[HSE] cassiterite (SnO2), substitutional aluminum on the tin site complexed with substitutional fluorine on the oxygen site (AlSn–FO), charge +1, spin 1/2, about Cs symmetry, nucleus: Sn with 6 O at 2.03 to 2.24 Å, 2.24 Å from the atom with the most spin (remark: the isotropic part lacks core polarization): principal ¹¹⁹Sn hyperfine coupling constant of smallest magnitude = 81.4 MHz, intermediate-magnitude principal component of the tin-119 hyperfine interaction = 85.8 MHz, tin-119 hyperfine tensor eigenvalue with the largest absolute value = 101 MHz